YCuS2 [P3m1]
functional: DFT (r2SCAN)
calculated band gap: 1.60 eV

(10-10) rhombohedral Al4 Co2 Ni1 Rh1 surface [R-3m], film 3.5 angstroms in thickness
functional: hybrid DFT (HSE06)
calculated band gap: 0.00 eV

monoclinic Hf1 Pt1 Se3 Te1 [C2/m], 2D sheet, 1-layer slab
functional: MS-B86bl
remark: doubtful: it includes the strain energy of another functional's geometry
formation energy: -0.74 eV per atom

rhombohedral Ag1 Pt4 [R-3m]
functional: vdW-DF-C09
remark: doubtful: it includes the strain energy of another functional's geometry
formation energy: 0.01 eV per atom

Sc4InGaN2 [P-6m2], (11-20) surface, 4.8 Å film
functional: HISS
remark: doubtful: it includes the strain energy of another functional's geometry
surface energy: 1.57 J/m²

tetragonal Ba1 Ca1 La1 [P4/nmm]
functional: PET-OMat-S (machine-learned potential)
bulk modulus: 15 GPa

tetragonal C1 Hf1 N1 Zr1 [P4mm], neutral vacancy on the Hf sublattice (VHf) (next to 4 C and 2 N), 48-atom host supercell
functional: r²SCAN+SOC
density of states within about 0.4 eV of the Fermi level: 0.216 states/eV per atom

tetragonal In3 La5 [I4/mcm]
functional: PET-OMat-S (machine-learned potential)
volume: 32.4 Å³ per atom

orthorhombic ordered BaIn2.5Al1.5 [C222], Sn-for-Al substitution (SnAl) (5-fold site), substitution level 1/9
functional: DFT (r2SCAN)
lattice constant a: 6.882 Å
lattice constant b: 6.928 Å
lattice constant c: 11.72 Å
mean distance from the doped site to its 5 nearest neighbours: 2.931 Å
change in volume per atom: 1.393 %

tetragonal Be1 Cu2 Si1 Te4 [I-42m]
functional: PET-OMAD-S (machine-learned potential)
shear modulus (Hill average): 29.14 GPa
Young's modulus (Hill average): 75.13 GPa
elastic constant C11: 84.46 GPa
elastic constant C12: 45.93 GPa
elastic constant C13: 46.44 GPa
elastic constant C33: 88.10 GPa

trigonal Hf1 S4 Sn1 [P3m1], Lu-for-Hf substitution (LuHf) (site 1 of 2), substitution level 1/6
functional: optB88-vdW
remark: doubtful: it includes the strain energy of another functional's geometry
substitution energy: 0.49 eV

monoclinic Al8 Mo2 Ti1 [Cm], neutral vacancy on the Mo sublattice (VMo) (next to 11 Al and 1 Ti), 33-atom host supercell
functional: DFT (r2SCAN)
mean outward shift of the defect site's first shell of neighbours: 0.007 Å
largest shift of a host atom: 0.178 Å